First-principles data

NbW2S3TeSe2 (space group Cm) was studied in HSE06+D3(BJ) (remark: doubtful: it includes the strain energy of another functional's geometry), where its NbW₂S₃Te₃–NbW₂S₃Se₃ mixing energy (Cm endmembers as reference) equals 1.526 meV per atom.